Computed values

Task: estimate the optB88-vdW result for SrPtCuAl5 (Imm2).
Answer: D(E) averaged from about 0.4 eV below to about 0.4 eV above EF 0.281 states/eV per atom

Task: estimate the HSE06 result for Co2AuAgSn4 (C2/m).
Answer: D(E) averaged from about 0.4 eV below to about 0.4 eV above EF 0.418 states/eV per atom

Q: What does BEEF-vdW give for Ca_Mg (next to 8 Pt and 4 Zn) in ordered Mg0.75Zn0.25Pt (C2/m) (1 in 12)?
A: The D(E) averaged from about 0.4 eV below to about 0.4 eV above EF is 0.247 states/eV per atom.

Q: What does PBEsol give for Sb_Sn in Zr3Ti3Sn2Si (P-62m) (25% Sb)?
A: The D(E) averaged from about 0.4 eV below to about 0.4 eV above EF is 0.582 states/eV per atom.

Task: estimate the AM05 result for Sn_i^0 in AuCu6Sn5 (P-6m2) (36-atom cell).
Answer: D(E) averaged from about 0.4 eV below to about 0.4 eV above EF 0.333 states/eV per atom

Q: What does LAK give for Nb3Cr (Fm-3m)?
A: The D(E) averaged from about 0.4 eV below to about 0.4 eV above EF is 1.206 states/eV per atom.

Q: What does LDA give for Y_Ir^0 in MgYIr4 (F-43m) (24-atom cell)?
A: The D(E) averaged from about 0.4 eV below to about 0.4 eV above EF is 0.735 states/eV per atom.

Task: estimate the r2SCAN result for H_i^0 in Ti2Ir9Ni (P4/mmm) (48-atom cell).
Answer: D(E) averaged from about 0.4 eV below to about 0.4 eV above EF 0.862 states/eV per atom

Task: estimate the AM05 result for Hf substituting for Sb in Cu3SbSe4 (I-42m) (1 in 4).
Answer: D(E) averaged from about 0.4 eV below to about 0.4 eV above EF 0.426 states/eV per atom

Task: estimate the optB88-vdW result for Fe substituting for W (next to 4 V and 4 W) in NbVW2 (F-43m) (6.25% Fe).
Answer: D(E) averaged from about 0.4 eV below to about 0.4 eV above EF 0.788 states/eV per atom

Q: What does PBEsol give for Mo_Ti (site 2 of 3) in Ti3WAl2C2 (P3m1) (1 in 12)?
A: The D(E) averaged from about 0.4 eV below to about 0.4 eV above EF is 0.423 states/eV per atom.

Q: What does PBEsol give for BaMgGa (P4/nmm)?
A: The D(E) averaged from about 0.4 eV below to about 0.4 eV above EF is 0.759 states/eV per atom.